- Hf2Ti2C3N [R-3m, #166], P on the C site (PC) (next to 6 Hf), dopant: P, 8.33%: GGA-PBEsol lattice constant a 3.171 angstrom, unit-cell edge length c 30.97 angstrom, mean distance between the dopant and its 6 nearest neighbours 2.404 angstrom, relative variation of the volume per atom 2.829 %